- ordered Hf$_{0.4}$Ti$_{0.6}$N in Immm, +1.6% biaxial strain parallel to (001): GGA-PBEsol theoretical energy band gap 0.00 eV
- RbAu$_{2}$Br$_{3}$ in Cmcm: DFT-LDA theoretical energy band gap 1.24 eV
- Sn2Pb3Si3 in Pm, at 1.5 GPa: DFT-LDA theoretical energy band gap 0.00 eV
- ordered Na$_{0.5}$Li$_{0.5}$IrO$_{2}$ in P2/m, +2.4% biaxial strain parallel to (010): GGA-PBE theoretical energy band gap 1.15 eV
- ordered W$_{0.75}$Mo$_{0.25}$Si$_{2}$ in Cmmm: GGA-PBEsol theoretical energy band gap 0.00 eV
- ordered Al$_{0.75}$Ga$_{0.25}$Sb in P$\bar{4}$3m, at 3 GPa: PBE+D3 theoretical energy band gap 0.58 eV
- InGa2AlO6 in Cm: RPBE theoretical energy band gap 2.19 eV
- Zn$_{2}$PCl in P3m1, +2% biaxial strain parallel to (0001): PBE+D3(BJ) theoretical energy band gap 0.00 eV
- ordered In$_{0.5}$Ga$_{0.5}$As$_{0.875}$Sb$_{0.125}$ in Amm2: GGA-PBE theoretical energy band gap 0.00 eV
- R8 silicon: HSE03 (remark: doubtful: so small a gap may close between the k-points) theoretical energy band gap 0.08 eV; vs experiment: Si (phase not stated): band gap 1.12 eV (indirect, intrinsic)
- PtCu$_{5}$ in C2/m, +0.5% [001] uniaxial strain: WC theoretical energy band gap 0.00 eV
- ordered Sn$_{0.1}$Si$_{0.4}$Ge$_{0.5}$ in R3m, -1.6% [0001] uniaxial strain: GGA-PBEsol theoretical energy band gap 0.00 eV